| Formula | Space group | Functional | Shear modulus [GPa] | Young's modulus [GPa] | Poisson ratio | Density [g/cm³] | Hydrostatic bulk modulus [GPa] | Universal anisotropy index |
|---|---|---|---|---|---|---|---|---|
| ScFeCo₂C | P4/mmm | r²SCAN | 91.9 | 233 | 0.27 | 6.80 | 166 | 0.49 |
| Ag₂ZnSnTe₃S | Cm | r2SCAN+rVV10 | 15.0 | 41.0 | 0.36 | 5.82 | 49.8 | 1.0 |
| V₂Rh₉Zn | P4/mmm | r²SCAN | 133 | 340 | 0.28 | 11.2 | 256 | 0.42 |
| Co2PdSe4 | Fd-3m | r²SCAN | 27.3 | 75.6 | 0.38 | 7.05 | 107 | 0.59 |
| Er₂Be₂GeO₇ | P4̄2₁m | r²SCAN | 90.6 | 231 | 0.28 | 6.99 | 171 | 0.14 |
| ZrAg₂Zn₉ | R3̄m | r²SCAN | 30.9 | 84.4 | 0.36 | 8.14 | 103 | 1.9 |
| Cu₅GeP | P4/mmm | r²SCAN | 51.4 | 137 | 0.33 | 7.77 | 137 | 0.89 |
| Mn₂CuAl₃ | P4/mmm | r²SCAN | 73.7 | 181 | 0.23 | 5.21 | 110 | 1.8 |